HSE06 ΔSCF gives a Zn atom (bonded to 1 H at 1.69 Å and 3 O at 1.92 to 1.98 Å; bonded to the added H; 1.4 Å into the amorphous InGaZn4O7 from the interface) at an O vacancy with added 2 H (charge +2; 1.4 Å into the amorphous Al2O3 from the interface) in a stack of a-Al2O3/a-InGaZn4O7 stack (remark: atoms' shifts narrowly missed their lab check; one small model of the interface; includes a wider rearrangement of the stack) a defect-induced shift in the Zn 2p binding energy of the same atom of 0.50 eV. RPBE on r2SCAN geometries gives W diffusing interstitially in tetragonal MoSi2 [#139] (remark: not checked against measurements) a migration barrier within the (001) plane of 1.36 eV, a migration energy for three-dimensional diffusion of 2.59 eV, a relative energy of the true interstitial configuration, referenced to the most stable configuration with the atom on a host site of 0.09 eV and a migration barrier for purely interstitial diffusion, without occupying a host lattice site of 1.27 eV. PBE0-D3(BJ)//ωB97X-D3(BJ) gives the gas-phase bond fission of NiF2 yielding NiF + F (remark: not checked against measurements) a 0 K bond dissociation energy of 5.09 eV. HSE06 gives interstitial H in diamond cubic Si [Fd-3m] (in the lowest form on its migration path) (remark: the same calculation in r2SCAN missed its lab check) a relaxation volume (charge state +1, electron reservoir at the VBM) of 9.3 Å³ and a relaxation volume for q = +1, EF at the CBM of 6.4 Å³.